Computed values

r²SCAN+rVV10 gives I4/mmm In(110) on Pnma CaSc2O4(001) (remark: this method failed a lab check: work of separation) a work of separation of 0.784 J/m2.
r²SCAN+rVV10 predicts that a B2 HoHg (100)/cubic potassium bromide (100) junction (remark: this method failed a lab check: work of separation) has a work of separation of 0.354 J/m2.
r²SCAN+rVV10 predicts that a β-TeO3 (10-11)/tetragonal zinc fluoride (100) junction has a work of separation of 1.77 J/m2, a shortest interatomic distance across the interface of 1.88 Å and an interface dipole (ID) of 1.75 eV.
r²SCAN+rVV10 with HSE06 band edges gives triclinic In4Sn3O12 (001) with a rhombohedral PdCoO2 (0001) overlayer (remark: this method failed a lab check: a barrier's change between two metals on one substrate) a Schottky barrier height for electrons of -0.0808 eV and a Schottky barrier height for holes of 2.86 eV.